Q: What does RPBE on r2SCAN geometries give for osmium impurity atoms dissolved in Ta2N (tantalum nitride) [P-31m] (chemical-potential range limited by precipitation of the pure elements or by vacancies forming spontaneously, without other compounds as competing phases) (remark: the same calculation in r2SCAN missed its lab check)?
A: The equilibrium activation energy for diffusion by the Ta vacancy mechanism, relative to its most stable site (Ta-rich limit) is 4.88 eV and the equilibrium Ea for Ta-vacancy-assisted diffusion from the ground-state site, N-rich is 3.71 eV.